Formula	Symmetry	System	Method	Remark	Result
MgV4GaC2	#187	-	r2SCAN	-	density of states within about 0.2 eV of the Fermi energy 0.544 states/eV per atom
La2TeS	#194	-	PBEsol	-	ΔEf -1.93 eV/atom
Ti3Ir2Ga3	P-62m	-	MACE-MPA-0 (machine-learned potential)	-	V/N 15.7 A^3/atom
In4SnO8	#12	-	r2SCAN+rVV10	doubtful	mh* (harmonic average over directions) 6.220 m_0
In2Al2NP3	#156	-	LDA	-	V/N 20.1 A^3/atom
HfZrNbN3	#186	-	OFR2	-	ΔEf -1.75 eV/atom
Na2CdCl4	#65	-	r2SCAN+D4	-	calculated direct gap Eg,dir 4.641 eV
TiTaNb2Ge2	#99	-	r2SCAN	without LO-TO splitting	highest optical phonon frequency at Γ 322 cm-1
B2NP	#122	(001)-plane biaxial strain: -1.2%	SOGGA11	-	calculated band gap Eg 2.13 eV
HfTaAl4	F-43m	-	PBEsol	-	lowest zone-centre optic mode frequency (negative when imaginary) 107.4 cm-1; dimensionless electron–phonon coupling λel-ph 0.307; electronic MFP λe (T = 300 K) 8.658 nm
CsAu2F3	#71	-	HSE06	doubtful: it relaxed to a cell whose proportions differ from the given one's by over 8%	V/N 23.6 A^3/atom
Ir3CuAl4	P4/mmm	-	SevenNet-0 (machine-learned potential)	-	G_Hill 27.68 GPa; E_VRH 79.00 GPa; elastic stiffness constant C11 209.2 GPa; elastic stiffness constant C12 181.0 GPa; elastic stiffness constant C13 166.0 GPa; elastic stiffness constant C33 190.9 GPa